At the PBEsol level, a (100) slab of BiCuSeO (space group No. 129) (film thickness 7.9 Å) (remark: doubtful: it includes the strain energy of another functional's geometry) shows a surface energy per unit area of 0.48 J/m².
According to PBE, a (001) slab of TiRuSi (space group No. 62) (film thickness 10.9 Å) has a surface energy per unit area of 2.41 J/m².
According to LDA, a (100) slab of Si4C (space group No. 119) (film thickness 5.3 Å) (remark: doubtful: it includes the strain energy of another functional's geometry) has a surface energy per unit area of 1.53 J/m².
At the r²SCAN level, the (010) surface of FeB-type TiSi (space group Pnma) (9.1 Å film) shows a surface energy per unit area of 2.00 J/m².
According to MACE-MPA-0 (machine-learned potential), a (110) slab of TaNO (space group No. 12) (film thickness 7.4 Å) has a surface energy per unit area of 0.78 J/m².
According to RPBE, the (0001) surface of beta-Sn3N4 (space group P63/m) (8.6 Å film) (remark: doubtful: it includes the strain energy of another functional's geometry) has a surface energy per unit area of 1.32 J/m².
At the PBE level, a (010) slab of HfMoP2 (space group No. 44) (film thickness 5.1 Å) shows a surface energy per unit area of 2.30 J/m².
According to optB88-vdW, a (100) slab of FeB-type HfSi (film thickness 3.5 Å) has a surface energy per unit area of 2.52 J/m².
At the PBEsol level, the (100) surface of θ-Al2O3 (space group C2/m) (11.5 Å film) shows a surface energy per unit area of 0.76 J/m². Experimentally, Al2O3 (phase not stated) has a mean surface energy of 0.905 J/m² (polycrystal).
According to SevenNet-0 (machine-learned potential), a (001) slab of rock-salt PbSe (film thickness 12.2 Å) has a surface energy per unit area of 0.13 J/m².
According to WC, a (111) slab of bcc Cr (film thickness 8.9 Å) (remark: doubtful: it includes the strain energy of another functional's geometry) has a surface energy per unit area of 3.74 J/m². When Cr (bcc, Im-3m) is measured, the mean surface energy is 2.2 J/m².
According to LDA (VWN), a (100) slab of Hg2In (space group No. 139) (film thickness 9.2 Å) (remark: doubtful: it includes the strain energy of another functional's geometry) has a surface energy per unit area of 0.56 J/m².
At the PBE level, a (110) slab of SnSiO4 (space group No. 141) (film thickness 4.6 Å) shows a surface energy per unit area of 0.93 J/m².
At the PBEsol+D3(BJ) level, a (010) slab of Cd2SSe (space group No. 26) (film thickness 14.6 Å) (remark: doubtful: it includes the strain energy of another functional's geometry) shows a surface energy per unit area of 0.58 J/m².
At the PBE level, a (010) slab of HfZrO4 (space group No. 59) (film thickness 5.4 Å) shows a surface energy per unit area of 1.65 J/m².
At the PBEsol level, a (100) slab of CaMnCoP2 (space group No. 119) (film thickness 5.7 Å) (remark: doubtful) shows a surface energy per unit area of 2.03 J/m².